Computed values

r²SCAN run on anatase (titanium(IV) oxide), Ar_{i} center (remark: the guest may have taken a host atom's site) finished: Bader charge of the Ar atom (defect charge +2) = -0.01 e
r²SCAN run on beta-Ga2O3 (C2/m), interstitial Ar finished: Bader charge of the Ar atom (defect charge 0) = -0.06 e